Calculated properties

Calculations on rubidium hexaiodopalladate [Fm-3m] (+3% uniaxial strain along [111]) with DFT (PBEsol) yield an energy relative to the unstrained cell of 1.990 meV/atom and a uniaxial stress, positive in tension of 0.551 GPa.
With r2SCAN meta-GGA, we obtain for Li2TaNbO6 [R-3] (+1% uniaxial strain along [11-20]) a calculated band gap of 3.25 eV.
With DFT (PBEsol), we obtain for Ga$_5$P$_2$As$_2$Sb [No. 8] (under biaxial strain of -4.5% in the (001) plane) a longest distance from As to its first shell of neighbours of 2.440 Å and a strain normal to the (001) plane of 3.455 %.
Calculations on alpha-MnTe [No. 194] with r2SCAN meta-GGA yield a net magnetic moment of 0.00 μB/atom.